Simulation summary

Compound, Space group, Functional, Incompressibility [GPa], experiment
intermetallic NiCu2Au13, I4/mmm, r2SCAN, 156, -
magnesium cadmium tin arsenide (Mg5CdSn6As12), I-4, r2SCAN, 54, -
In3AsSe3, Cm, r²SCAN+rVV10, 33, -
WTa2CsTeSe3S2, P1, r2SCAN, 35, -
La3AsTe3, P213, r²SCAN+rVV10, 59, -
TiNi15Cu14H16, P1, r2SCAN, 184, -
tin tungsten oxide (Sn8W8O33), P1, r²SCAN+U, 72, -
calcite-type gallium orthoborate, R-3c, r2SCAN, 215, -
tantalum cobalt silicide (Ta2Co3Si), P63/mmc, r2SCAN, 266, -
Gd2NH3, Pn-3m, r2SCAN, 100, -
Ni4GeB, Pnma, r2SCAN, 213, -
strontium vanadium oxide (SrV4O10), P-1, r²SCAN+U, 100, -
intermetallic LiRhAl2, Fm-3m, r²SCAN+rVV10, 132, -
N-phase sodium niobium oxide, -, r2SCAN, 119, NaNbO3 (Pbcm): bulk modulus = 157.5 GPa (298 K)
Cu3KGe4Si3S12, P-43n, r²SCAN+rVV10, 41, -
Ta3Co2Si, Fd-3m, r2SCAN, 225, -